Computed values

We ran rev-vdW-DF2 on Si-terminated C49-TiSi2(021) with Zn in place of one Si atom 5.1 Å below the surface (axes a < c < b) (remark: the real surface would probably be partly covered by its own adatoms) and found that its height of Zn relative to the top atomic plane of the clean surface is -5.11 Å, its off-site displacement of Zn is 0.03 Å, its shortest d(Zn–Si) is 2.51 Å, its shortest d(Zn–Ti) is 2.71 Å, its Bader net atomic charge Q(Zn) is -0.19 e and its largest atomic displacement in the host lattice is 0.09 Å.

When the gas-phase dissociative ionization e⁻ + LaEt2(NH2) → LaEt2 + NH2⁺ + 2 e⁻ is calculated with B2GP-PLYP-D3(BJ)//ωB97X-D3(BJ) (remark: not checked against measurements), the thermochemical onset at 0 K is 15.14 eV.